Computed values

When sphalerite-type AlN with 18.8% Mg occupancy of the cation sites and a compensating vacancy fraction of 6.25% on the N sites (unstressed, disorder represented by a single Al<sub>39</sub>Mg<sub>9</sub>N<sub>45</sub> quasirandom cell) is calculated with r2SCAN+rVV10, the mean Bader charge of Al is 2.48 e, the mean Bader charge of Mg is 1.66 e and the mean Bader charge of N is -2.48 e.

We ran r2SCAN on a beryllium-on-silicon substitution in Ti<sub>3</sub>SiC<sub>2</sub> (P6<sub>3</sub>/mmc) (remark: not checked against measurements) and found that its solution energy (against bulk Be and bulk Si) is 1.15 eV.

When gaseous TaCl(OH) (name: chloro(hydroxo)tantalum) is calculated with binary-encounter-Bethe (BEB) theory on G0W0 levels//ωB97X-D3(BJ) (remark: not checked against measurements; a ground state's spin is unsure), the total electron-impact ionization cross section at 8 eV is 0.135 Å², the total electron-impact ionization cross section at 10 eV is 0.825 Å², the total electron-impact ionization cross section at 12 eV is 1.55 Å², the total electron-impact ionization cross section at 15 eV is 3.36 Å², the total electron-impact ionization cross section at 20 eV is 5.98 Å² and the total electron-impact ionization cross section at 30 eV is 9.10 Å².

We ran r2SCAN ΔSCF on r2SCAN+rVV10 geometries on a Ta atom (bonded to 5 Cl, and to F of the surface) of intact adsorbed TaCl5 on F-terminated Si(100)-(2×1) (one F per dimer atom) (areal coverage of 0.85 per square nanometer) (remark: not checked against measurements; less sure for a transition metal in a compound) and found that its initial-state part of the Ta 4f7/2 shift (relative to Ta bonded to 5 Cl in gaseous TaCl5) is 0.67 eV.

When anti-site disordering in OsAl (Pm-3m) (chemical long-range order 0.75 (1 ordered, 0 random), started with aligned moments, no lattice vibrations, averaged over all directions, both spin channels combined as parallel resistors) is calculated with PBEsol + Kubo-Greenwood (remark: not checked against measurements; spin mixing could raise it; spin-orbit coupling, which is left out, would probably raise it; relaxed without spin), the residual resistivity is 145 μΩ cm.

When an excess Sn atom in non-crystalline Ru<sub>46</sub>W<sub>28</sub>N<sub>26</sub> (seeded in the largest open-volume sites and relaxed, site-averaged) is calculated with RPBE on r2SCAN geometries (remark: not checked against measurements; a learned potential made the glass), the solution energy (against bulk Sn) is 0.68 eV.

We ran PBEsol on HSE06 geometries on a nitrogen-on-oxygen substitution adjacent to a magnesium vacancy in rock-salt MgO (charge -1, spin 1, about C2v symmetry, nucleus: O with 6 Mg at 2.09 to 2.11 Å, 3.01 Å from the atom with the most spin, mean of 2 alike) and found that its isotropic ¹⁷O hyperfine coupling a is 1.47 MHz, its axial ¹⁷O hyperfine coupling b (A∥ = a + 2b) is -0.13 MHz and its net spin on the atom (in its Voronoi cell) is -0.003 electrons.

We ran r2SCAN+rVV10 on layered hexagonal (held flat) GaN with Zn on 8.33% of the cation sites and Ti on 8.33% of the cation sites (clamped to the wurtzite phase's (0001) plane at +2% biaxial strain, one quasi-random Ga40Zn4Ti4N48 cell) (remark: not checked against measurements) and found that its lattice constant a is 3.260 Å and its lattice constant c is 4.798 Å.

We ran r2SCAN+rVV10 on rescaled rev-vdW-DF2 geometries on atomic B on the Cu(100) surface (1.7 B atoms/nm², most stable site) (remark: the same calculation in rev-vdW-DF2 missed its lab check on pure metals) and found that its adsorption energy (B taken from gaseous BH3 minus 3/2 H2, negative if exothermic) is -0.15 eV.

When the third transition state in the aqueous cleavage of the Si-O bond of SiF3-OTi(OH)3 (a cluster model of a silicate of Ti) by HF (3 further explicit waters, etchant at 1 mol/L, associative path; at this point: Si-O forms) is calculated with ωB97M-V/SMD//B3LYP-D4, the Si-O Wiberg bond order (bond to the leaving group) is 0.60, the intrinsic atomic orbital charge on the central Si is 2.05 e, the intrinsic atomic orbital charge on the leaving O is -0.84 e and the Si-O Wiberg bond order (forming bond) is 0.05.

We ran HSE06 on an aluminum-on-gallium substitution adjacent to a phosphorus-on-nitrogen substitution in wurtzite GaN (P6<sub>3</sub>mc) (net magnetization 1 μB (q = +1), 0 μB (q = 0)) (remark: the pair isn't bound at some charges; from an extrapolated curve; such barriers missed their lab check, and real ones can be far lower) and found that its classical capture barrier from the configuration-coordinate curves (hole capture at charge 0) is 0.02 eV and its Marcus capture barrier (hole capture at charge 0) is 0.03 eV.

When the elementary step SiCl<sub>2</sub>I* → SiCl<sub>2</sub>* + I* at the Si/Ti-terminated (0001) surface of Ti<sub>5</sub>Si<sub>3</sub> is calculated with harmonic transition-state theory on optB88-vdW//rev-vdW-DF2 (remark: the same calculation in rev-vdW-DF2 missed its lab check on barriers; the program warned about an electronic state), the log10 of the forward rate constant in s⁻¹ (200 °C) is 6.4, the log10 of the forward rate constant in s⁻¹ (300 °C) is 7.4, the log10 of the forward rate constant in s⁻¹ (400 °C) is 8.2 and the log10 of the backward rate constant in s⁻¹ (300 °C, per site at unit coverages) is -5.4.

We ran PBEsol on r2SCAN geometries on an excess Mn atom in non-crystalline Si<sub>2</sub>N<sub>2</sub>O (charge q = 0, average of all cells) (remark: not checked against measurements; a learned potential made the glass; charge or spin leaves the guest in some cells; an electronic state is unsure; the guest binds to a flaw of the glass in some cells; the glass settles at the lowest site, which raises the barrier) and found that its barrier to migrate 10 Å from its lowest site is 2.92 eV.

We ran r2SCAN+rVV10 on a short-circuited RuO<sub>2</sub>(100)/Hf<sub>0.5</sub>Zr<sub>0.5</sub>O<sub>2</sub>(001)/RuO<sub>2</sub>(100) capacitor with a polar Pca2_1 film and O-terminated electrodes (8 cation planes thick, ordered alloy, rutile RuO2 strained to fit the film, abrupt single-domain model, polarization counted from cubic fluorite, with 1/2 O added and 1/2 H added for each outermost cation at its top interface, polarized toward the top interface) (remark: the same calculation in HSE06 missed its lab check; sensitive to spin) and found that its electron barrier (interface that the polarization points away from) is 3.73 eV, its electron barrier (interface that the polarization points toward) is 3.87 eV, its hole barrier (interface that the polarization points away from) is 0.93 eV and its hole barrier (interface that the polarization points toward) is 0.78 eV.

When a niobium-on-hafnium substitution adjacent to fluorine in an interstitial position in monoclinic HfO<sub>2</sub> (P2<sub>1</sub>/c) (most favourable atomic arrangement for each defect charge) is calculated with HSE06 (remark: not checked against measurements), the relaxation volume (charge -1, Fermi level at the valence band top) is 1.3 Å³ and the relaxation volume (charge -1, Fermi level at the conduction band bottom) is 1.2 Å³.

We ran ωB97M-V/C-PCM//B3LYP-D4 on Si–Ge bond cleavage in Si(SiH<sub>3</sub>)<sub>2</sub>(OH)-GeH<sub>3</sub> (a cluster model of SiGe) by OH⁻ in aqueous solution (with 3 extra explicit water molecules and 1 M etchant, via an associative route) (remark: this method missed its lab check; ωB97M-V's barriers for Ge and SiGe are far above those from measured etch rates) and found that its Gibbs energy barrier at 25 °C (largest rise from the reactants or any minimum reached first) is 51.1 kJ/mol and its log10 of the Eyring rate per bond in s⁻¹ (25 °C, 1 mol/L of etchant) is 3.8.